FePd3 in I4/mmm by DFT-PBEsol (remark: without LO-TO splitting) -> top optical phonon 226 cm-1
Cr2NbMoN4 in No. 156 by DFT-r2SCAN (remark: without LO-TO splitting) -> top optical phonon 636 cm-1